Simulation summary

Compound; Case; Theory; Remark; Harmonic wavenumber (intensity-weighted mean) [cm-1]
hydroxylated α-cristobalite SiO2(101) (single silanols, 4.9 OH/nm²); "band of the rock of NH2 bonded to Hf (mixed with the Hf-N stretch of NH2 bonded to Hf; 2 modes per cell) at the reacting site after the step O-HfBr3* + NH3 → O-HfBr2(NH2)* + HBr (earlier: HfBr4 binds at O-H and loses Br as HBr), cell area 1.6 nm²"; GGA-PBEsol; "such values missed their lab check in r2SCAN+rVV10; another conformer than in r2SCAN+rVV10; the product may have lower forms; less sure, as it couples to atoms that were held"; 588